Calculated properties

When Ag on amorphous HfSiO4 is calculated with DFT (r2SCAN) (remark: a learned potential made the glass), the work function of the parted electrode is 4.001 eV and the unrelaxed work of separation is 0.303 J/m².
When R-3 TiNb3O6(10-11)/I4/mcm Ba3SiO5(112) is calculated with r2SCAN+rVV10, the work of separation is 1.56 J/m², the shortest distance across is 1.83 Å and the interface dipole is 3.07 eV.
When Fd-3m Si(111)/Fd-3m Ge(111) is calculated with r2SCAN+rVV10 with dielectric-dependent hybrid r2SCAN band edges (remark: not checked against measurements), the valence offset (film less substrate) is -0.89 eV and the conduction offset (film less substrate) is -0.39 eV. In experiments on the interface of Si with Ge, the valence band offset is 0.4 eV (Ge's edge is the higher, (111) face, approximate, Ge deposited on Si(111) 7x7, photoemission) and the conduction band offset is 0.23 eV (in size, 298 K, n-Ge on p-Si heterojunction, capacitance-voltage).
When a Cu(111) contact to 1L GeSe is calculated with r2SCAN+rVV10, the unrelaxed work of separation is 1.188 J/m², the spacing is 2.435 Å, the work function of the contact is 5.001 eV and the change of vacuum level on adding the sheet is -0.494 eV.